Computed values

| formula | space group | case | functional | result | lab value |
|---|---|---|---|---|---|
| Ti<sub>3</sub>VC<sub>2</sub>N<sub>2</sub> | #160 | carbon-site sulfur (next to 3 Ti and 3 V), doped with 12.5% sulfur | revPBE | density of electronic states g(E) within roughly 0.4 eV on either side of the Fermi level 0.367 states/eV per atom | - |
| 3C-SiC(110) slab | #216 | 9.2 Å slab, dangling bonds saturated with H | GGA-PBE | calculated E<sub>g</sub> 2.03 eV | bulk SiC (β, sphalerite, F-43m): band gap = 2.3 eV (298 K) |